Computed values

With r²SCAN+rVV10, we obtain for the reaction O-H* + Al(acac)3 → O-Al(acac)2* + Hacac (first ligand exchange) on hydroxylated α-Al2O3(0001) with 15.3 bridging OH per nm² (periodic cell with a 1.37 nm² cross section) (remark: crowded by its periodic images; other bonds change too) a calculated band gap Eg of the thin slab with surface states at the transition-state geometry of 3.19 eV.
With RPBE//rev-vdW-DF2, we obtain for the reaction N2H4* → 2 NH2* on Rh(211) precovered with 1.7 hfac per nm² (1.78 nm² cell, hfac: hexafluoroacetylacetonate) (remark: the layer has a lower arrangement that the search missed; the search may have missed a lower arrangement of the layer) an activation energy of the reverse reaction from the separately adsorbed products of 2.23 eV.
With HSE06 hybrid DFT, we obtain for an Ir substitutional on Mo in rhombohedral MoS2 a zero-phonon line for hole capture in charge state -1 of 0.81 eV, a Franck-Condon shift dFC for capture of a hole by a center of charge -1 of 0.34 eV, a mean phonon energy Eph for capture of a hole by the -1 charge state of 15 meV, a classical NMP hole-capture barrier (initial charge state -1) of 0.17 eV, a photoluminescence peak energy for radiative recombination of a valence-band hole with the defect in charge state -1 of 0.47 eV and an emission linewidth at 300 K for hole capture by the -1 charge state of 0.32 eV.
With r2SCAN meta-GGA, we obtain for Hf diffusing by the vacancy mechanism in PtAl2 [Fm-3m] (substitutional on the Al site, paired with V_Al) (remark: this method missed its lab check) an activation energy for diffusion with a frozen-in vacancy concentration of 0.87 eV.
Calculations on the etch step (*NH)2(*O)SiF + HF(g) + HF(g) → (*NH)2SiF2 + *OH + HF(g) (HF breaking the Si-O back bond, with a second HF as the proton's relay; NH in place of two of the site's O neighbours) on low-cristobalite SiO2(101) carrying 4.9 single silanol (≡Si–OH) sites per nm² (periodic slab with a lateral area of 1.63 nm²) with r²SCAN+rVV10 yield a position of the slab's highest filled level prior to reaction, with the vacuum level set to zero of -7.33 eV, a slab LUMO energy vs. vacuum before the reaction step of -1.48 eV, a vacuum-referenced energy of the slab's highest occupied state after reaction and desorption of any volatile product of -7.12 eV and a bottom of the slab's unoccupied states relative to vacuum at the end of the step, with any evolved gas removed of -1.36 eV.
With B3LYP-D4/C-PCM with no outer waters, we obtain for [Cr(C2O4)2(H2O)2]− in water (octahedral, quartet, ligand bound by 4 carboxyl O; ligand, in any protonation state: oxalate) (remark: a structure keeps a stray imaginary mode) a highest vibrational wavenumber in the harmonic approximation of 3802 cm⁻¹.
With r²SCAN with half a core hole, we obtain for an O atom (neighbours Ga at 1.80 Å (which has 4 O), Ga at 1.85 Å (5 O), Ga at 1.93 Å (5 O)) in amorphous InGaO_x (In/Ga = 1/5) (quenched structure 1, no defects, broadening of 1 eV, energy axis shifted so the ZnO peak matches experiment) (remark: not checked against measurements; a learned potential made the glass) an oxygen K-edge photoabsorption cross section at peak 1 of 3 of 0.93 Mb, an absolute height of the 2nd of 3 peaks in the oxygen K-edge absorption spectrum of 1.12 Mb and an O K-edge XANES peak cross-section (peak 3 of 3) of 0.69 Mb.
Calculations on a Cr substitutional on Ga in CuAu-I ordered In0.5Ga0.5As [P-4m2] (spin magnetic moments of 3 and 4 μB in charge states 0 and -1, respectively) with HSE06 hybrid DFT (remark: such barriers missed their lab check, and real ones can be far lower) yield a classical barrier for electron capture at charge state 0 (configuration-coordinate diagram) of 0.01 eV, an electron capture barrier from Marcus theory (initial charge state 0) of 0.01 eV and a Marcus barrier for hole capture in charge state -1 of 0.10 eV.
Calculations on an O atom (bonded to 1 In, 1 Ga and 1 Zn; 3.41 Å from the defect) at an O vacancy holding two H (charge +2; as one H on metal and a hydroxyl; the missing O was bonded to 1 In and 2 Ga; nearest metals Ga at 1.9 Å, In at 2.1 Å, Ga at 2.5 Å, In at 3.1 Å and Ga at 3.5 Å) in amorphous In-Ga-Zn oxide (In:Ga:Zn = 2:3:1) with HSE06 on r²SCAN geometries (remark: such values missed their lab check; a learned potential made the glass) yield a NQCC C_Q for ¹⁷O of -5.86 MHz.
Calculations on the band of the antisymmetric deformation of CH3 bonded to Ge (2 modes per cell) at the reacting site after the step SiH3CH3(g) → SiH3* + CH3* (at the two atoms of one dimer (bare Ge and bare Ge)) on otherwise H-covered Si(001)-2×1 (2.4 nm² cell) with r²SCAN+rVV10 (remark: not checked against measurements; the product may have lower forms) yield an infrared intensity per cell for polarization perpendicular to the surface of 0.8 km/mol.
With rev-vdW-DF2, we obtain for a single Ir_Ru defect in the first atomic layer of Al/Ru-terminated RuAl(110) an Ir height above the topmost atoms of the clean surface of -0.07 Å, an off-site relaxation distance of iridium of 0.05 Å, an Ir–Al nearest-neighbour distance of 2.56 Å, an Ir–Ru nearest-neighbour distance of 2.96 Å, a Bader charge of the iridium atom of -2.20 e and a largest shift in a host atom's position of 0.02 Å.
With r2SCAN meta-GGA, we obtain for substitutional Cr on the Si site at the C core of the basal 30° Shockley partial dislocation in SiC [P6_3mc] (4H polytype, Burgers vector 1/3⟨1-100⟩, line along ⟨11-20⟩, glide plane (0001), core structure: glide set, with its core atoms paired along the line, one defect per 12.3 Å of line) (remark: this method missed its lab check in Si) a binding energy to the dislocation (positive = attractive) for a mid-gap Fermi level, charge state -1 at the core and 0 in the bulk of 0.40 eV, an Eb to the dislocation (q = 0, Eb > 0 attractive) of 0.49 eV and an Eb to the dislocation (q = -1, Eb > 0 attractive) of 1.29 eV.
With optB88-vdW//rev-vdW-DF2, we obtain for CH3C(CH3)N adsorbed on Al/Cu-terminated η2-CuAl(001) (axes b < c < a) (remark: the same calculation in rev-vdW-DF2 missed its lab check) an energy of formation from CH4(g), NH3(g) and H2(g) of 1.37 eV.
With rev-vdW-DF2, we obtain for the decomposition of SiFI2* into SiFI* and I* over Ni/Si-terminated NiSi(010) (lattice constants ordered b < a < c) (remark: not checked against measurements) a ΔE of reaction with adsorbates at infinite separation of -0.85 eV.
Calculations on interstitial H near the interface of Al2O3 on Si(001) (1.0 Å into the amorphous Al2O3 from interface 2, the lower (001) face of Si against Al2O3, bonded to 1 O at charge +1, bonded to 1 Si at charge -1) with HSE06 hybrid DFT (remark: one site in one model; one charge is only metastable; its rebonding leaves an atom further out short of a bond; its depth differs with its charge; this method missed its lab check; includes rebonding) yield a vertical charge transition level above the Si VBM (charge 0 → -1) of 1.03 eV, a relaxation energy after the vertical transition from charge 0 to -1 of 1.39 eV and a ΔQ = (Σ mi ΔR_i²)^½ between charge states 0 and -1 of 9.0 amu^½ Å.
With PBEsol on r²SCAN geometries, we obtain for amorphous TaB2 with one Ta atom replaced by Ga (site-averaged) (remark: not checked against measurements; a learned potential made the glass) a substitutional defect formation energy (bulk Ga and bulk Ta reservoirs) of 2.81 eV.